Formula  Symmetry  System  Theory  Remark  Result  experiment
Sc5Y3N8  R-3m  -  DFT (PBEsol)  -  formation energy -1.94 eV per atom  -
RbFeSe2  C2/c  -0.8% biaxial strain in the (010) plane  hybrid DFT (HSE06)  -  highest zone-centre vibration of the computed cell 306.7 cm⁻¹; largest spin moment on one atom 3.725 μB; energy relative to the unstrained cell 0.531 meV/atom; mean in-plane stress, positive in tension -0.341 GPa  unstrained RbFeSe2 (C2/c): ordered moment = 2.66 μB (for Fe, moment perpendicular to chain)
MnFe2In  Fm-3m  -  DFT (PBEsol)  not the ground state; doubtful: the cells may be in different spin or electronic states, so their differences needn't come from the stated change  lowest optical phonon at the zone centre (negative if imaginary) 144.6 cm⁻¹  -
AuIrSe2  R-3m  -  DFT (PBEsol)  -  computed band gap 0.51 eV  -
Bi4SSe3Te2  R3m  -  rVV10  -  mean electron effective mass 0.12 electron masses  -
ordered Sn0.125Si0.875  R3m  -3% biaxial strain in the (0001) plane, other dimensions held  DFT (r2SCAN)  -  energy relative to the unstrained cell 26.98 meV/atom; mean in-plane stress, positive in tension -6.910 GPa  -
K4Pd2S5O  Cm  -  DFT (PBEsol)  -  bulk modulus 36 GPa  -
Sr4Zn  Pm-3m  on the lattice of Sr4Ag  DFT (r2SCAN)  -  lowest optical phonon at the zone centre (negative if imaginary) 38.33 cm⁻¹; electron-phonon coupling constant λ 0.447; electrons' mean free path at 300 K 4.505 nm  -
Cu3Ga  Pm-3m  -  rMS-RPBEl  -  density of states within about 0.4 eV of the Fermi level 0.294 states/eV per atom  -
γ-CsPbI3  -  -  DFT (PBEsol)  -  lowest optical phonon at the zone centre (negative if imaginary) 16.74 cm⁻¹  -
Ba4Pt2ZnCuSb4  Imm2  -  DFT (r2SCAN)  -  density 7.153 g/cm³; mean distance to the nearest neighbour 2.931 Å; lattice constant a 4.619 Å; lattice constant b 19.57 Å; lattice constant c 7.991 Å; mean distance from Cu to its 3 nearest neighbours 2.632 Å  -
Rb4HClBr2  P2/m  -2% uniaxial strain along [001]  hybrid DFT (HSE06)  without LO-TO splitting  highest zone-center phonon frequency 452 cm⁻¹  -